DFT results

CoPtNi4 in Cmmm by GGA-PBEsol → density of states within about 0.4 eV of the Fermi level 1.364 states/eV per atom, spin polarisation near the Fermi level -62.90 %, shear modulus (Hill average) 114.2 GPa, Young's modulus (Hill average) 295.0 GPa, largest spin moment on one atom 1.768 μB, Poisson's ratio (Hill average) 0.292
ordered Zn₄Al₀.₅Ga₀.₅ in C2/m, No. 12 by GGA-PBEsol → density of states within about 0.4 eV of the Fermi level 0.294 states/eV per atom, highest zone-centre vibration of the computed cell 314.4 cm⁻¹
Hf8C3N3S2 in P-3m1 by HSE → density of states within about 0.4 eV of the Fermi level 0.243 states/eV per atom
Ca₂ScAg₃ in P4/mmm, No. 123, palladium-for-silver substitution (13-fold site), 8.33% Pd by HSE12s → density of states within about 0.4 eV of the Fermi level 0.608 states/eV per atom
ordered Ta₀.₅Nb₀.₅WS₄ in P6̄m2, No. 187, antimony-for-sulfur substitution (site 2 of 4), 1 in 24 by GFN1-xTB (tight binding) → density of states within about 0.4 eV of the Fermi level 0.579 states/eV per atom
Ti2Nb3CN4 in P-6m2, neutral N-on-C antisite, 40-atom cell by r²SCAN → density of states within about 0.4 eV of the Fermi level 0.451 states/eV per atom
Sc3Zr3FeBi2 in P-62m by HSE (remark: doubtful: the cells may differ in a second way, such as a distortion that only some of them made, so their differences needn't come from the stated change) → density of states within about 0.4 eV of the Fermi level 0.884 states/eV per atom
TiSn3S4Te4 in C2/m by r²SCAN → density of states within about 0.4 eV of the Fermi level 0.341 states/eV per atom